Computed values

reaction Ni(CH2CHCH2)Cp(g) + 8 HCOOH(g) → Ni(s) + 16 CO(g) + 13 H2(g); RPBE//rev-vdW-DF2 (remark: this method missed its lab check, putting depositions too far uphill); reaction energy without zero-point or thermal corrections 15.78 eV; reaction free energy at 200 °C with each gas at 1 bar -0.69 eV; reaction free energy at 300 °C with each gas at 1 bar -3.43 eV; reaction free energy at 400 °C with each gas at 1 bar -6.19 eV
monoclinic hafnium oxide, Ti incorporated on the Hf sublattice paired with Lu incorporated on the Hf sublattice (Ti_Hf–Lu_Hf), charge +1, spin 1, about C1 symmetry, nucleus: Hf with 7 O at 2.03 to 2.21 Å, 4.46 Å from the atom with the most spin; PBEsol on HSE06 geometries (remark: hardly checked against measurements for such a metal; the isotropic part lacks core polarization); Hf-177 isotropic HFCC -6.42 MHz; ¹⁷⁷Hf dipolar HFC A_dip (A∥ = A_iso + 2A_dip) 0.46 MHz
gas-phase addition of CH3OH to OsO4 to form OsO3(CH3O)(OH); ωB97X-D3(BJ); reaction entropy change ΔS at 298 K and a pressure of 1 bar -154.7 J/(mol K); ZPE contribution to the enthalpy of reaction 7.1 kJ/mol
aqueous speciation reaction [Hf(OH)4(H2O)2] + C8H6O4 = [Hf(C8H4O4)(OH)2(H2O)3] + H2O, ligand, in any protonation state: phthalate; PBE0-D3(BJ)/SMD//B3LYP-D4 with no outer waters (remark: not checked against measurements, and ωB97M-V/SMD's mean absolute error on binding constants is 9.3 log units); decadic logarithm of Keq at 25 °C 7.0
ZrCl4 adsorbed on bare TaC(100), coverage 0.78 per nm², intact; r²SCAN+rVV10; adsorption-induced deformation energy of the surface 0.89 eV; energy cost of distorting the adsorbate from its free geometry to its adsorbed geometry 2.62 eV; interaction energy of the deformed adsorbate and surface -7.79 eV; nonlocal dispersion contribution to the adsorption energy -0.75 eV; adsorption ΔZPE 0.04 eV; highest-frequency harmonic mode of the adsorbate 316 1/cm
α-cristobalite SiO2(101) with a single-silanol density of 4.9 nm⁻², band of the Hf-C stretch of CH3 bonded to Hf (mixed with the torsion of OH bonded to Si; one mode per cell) at the reacting site after the step O-H* + HfCp2Me2 → O-Hf(C5H5)2Me* + CH4, 1.6 nm² surface cell; DFT (PBEsol) (remark: the product may have lower forms); average interatomic distance in the bonds that stretch 2.265 Å
tungsten disilicide in #139, free-standing 1.14 nm thick (110) film, 5 layers of atoms, upper face decorated with ordered nitrogen adatoms (5.6 nm⁻²), J ∥ [1-10], T = 300 K; RPBE on rescaled r²SCAN geometries (remark: not checked against measurements); width-normalised Sharvin conductance GSh/W 6.71 G₀/nm; ballistic conductance per unit area 0.453 ×10¹⁵ S/m²; per-area ballistic conductance ratio (G/A)/(G/A)_bulk 3.41; relative conductivity σ/σ_bulk (constant-τ approximation, same τ for both) 1.39; ballistic conductance normalized to the clean-film value in the same crystallographic direction 1.04
monolayer of WS2, one impact of a neutral 25 eV Ar atom, incident along the normal, on a line that passes 0.49 Å from S at the top and 1.42 Å from W 1.6 Å below the top, slab at 0 K, depths below the host's highest atom, negative above it; r²SCAN molecular dynamics (remark: one trajectory, not a mean); distance from the impinging particle to its closest neighbor after 51.5 fs of simulation time 2.31 Å; distance from the impinging particle to its closest neighbor after 70.4 fs of simulation time 2.62 Å; distance from the impinging particle to its closest neighbor after 85.4 fs of simulation time 2.87 Å; distance from the impinging particle to its closest neighbor after 99 fs of simulation time 3.19 Å; distance from the impinging particle to its closest neighbor after 112.3 fs of simulation time 3.71 Å